With PET-MAD-S 1.6 (machine-learned potential), we obtain for Al6Au2Pd(0 0 1) [Immm, orthorhombic] (t_film = 19.0 Å) a surface energy of 1.2 J/m².
With DFT (r2SCAN), we obtain for Cu8Si(1 0 0) [I4/mmm, tetragonal] (t_film = 11.3 Å) a surface energy of 1.7 J/m².
Calculations on Pb2NaRbAs2(11-20) [P3m1, trigonal] (t_film = 4.3 Å) with DFT-PBEsol yield a surface energy of 0.3 J/m².
Calculations on CoPTe(1 0 0) [P21/c, monoclinic] (t_film = 11.5 Å) with MACE-MPA-0 (machine-learned potential) yield a surface energy of 0.3 J/m².
With BEEF-vdW, we obtain for AlYO3 perovskite(0 0 1) (t_film = 7.7 Å) (remark: doubtful: it includes the strain energy of another functional's geometry) a surface energy of 1.5 J/m².
Calculations on Cu4Pt3(1 0 0) [C2/m, monoclinic] (t_film = 15.6 Å) with DFT-PBEsol yield a surface energy of 2.0 J/m².
With PET-OMat-S (machine-learned potential), we obtain for Nb4TaSe2S2(0 0 1) [C2/m, monoclinic] (t_film = 6.9 Å) a surface energy of 0.6 J/m².
Calculations on CoRb2O3(1 1 0) [Cmce, orthorhombic] (t_film = 7.8 Å) with CHGNet 0.3.0 (machine-learned potential) (remark: not the ground state) yield a surface energy of 0.3 J/m².
Calculations on GaZnFe4(0 1 0) [C2/m, monoclinic] (t_film = 6.0 Å) with DFT-PBEsol yield a surface energy of 2.3 J/m².
With MACE-MPA-0 (machine-learned potential), we obtain for the (010) surface of Au3Sn2 [Fdd2] (10.4 Å film) a surface energy of 0.4 J/m².
With DFT-PBEsol, we obtain for the (11-20) surface of Mg4Pd3Au [R-3m] (11.2 Å film) a surface energy of 1.2 J/m².
With DFT-PBEsol, we obtain for La2Sr(10-10) [P-3m1, trigonal] (t_film = 16.4 Å) a surface energy of 0.7 J/m².
Calculations on SnLaO(1 0 0) [P4/nmm, tetragonal] (t_film = 4.0 Å) with DFT (LDA) (remark: doubtful: it includes the strain energy of another functional's geometry) yield a surface energy of 0.8 J/m².
Calculations on InAuPd3(1 0 0) [Cmcm, orthorhombic] (t_film = 4.6 Å) with DFT-PBEsol yield a surface energy of 1.4 J/m².
Calculations on GaCo2Fe(1 1 0) [Fm-3m, cubic] (t_film = 4.0 Å) with DFT (r2SCAN) yield a surface energy of 2.2 J/m².
Calculations on Cu2AgAu(1 1 0) [Pmmm, orthorhombic] (t_film = 6.6 Å) with EAM (force field) yield a surface energy of 1.2 J/m².
Calculations on AlNiRuMn(1 1 0) [F-43m, cubic] (t_film = 6.2 Å) with hybrid DFT (HSE06) (remark: doubtful: it includes the strain energy of another functional's geometry) yield a surface energy of 2.1 J/m².
Calculations on Ni5Sc4Sr(1 1 0) [P4/mmm, tetragonal] (t_film = 6.8 Å) with WC (remark: doubtful: it includes the strain energy of another functional's geometry) yield a surface energy of 1.4 J/m².
With DFT-PBEsol, we obtain for the (010) surface of Rb4Hg2O [C2/m] (10.6 Å film) a surface energy of 0.2 J/m².
With DFT (r2SCAN), we obtain for Al2NbHf3(10-10) [P-3m1, trigonal] (t_film = 8.3 Å) a surface energy of 2.2 J/m².
Calculations on ZnCr4V5(1 1 0) [P4/mmm, tetragonal] (t_film = 6.2 Å) with MACE-MPA-0 (machine-learned potential) yield a surface energy of 2.5 J/m².
With hybrid DFT (HSE06), we obtain for the (100) surface of HfTiCu3 [P4/nmm] (9.5 Å film) (remark: doubtful: it includes the strain energy of another functional's geometry) a surface energy of 2.1 J/m².
Calculations on B5As3Sb2(1 0 0) [C2, monoclinic] (t_film = 7.8 Å) with HISS (remark: doubtful: it includes the strain energy of another functional's geometry) yield a surface energy of 1.9 J/m².
Calculations on Mn3N(11-20) [P-6m2, hexagonal] (t_film = 3.8 Å) with DFT (r2SCAN) (remark: doubtful) yield a surface energy of 1.2 J/m².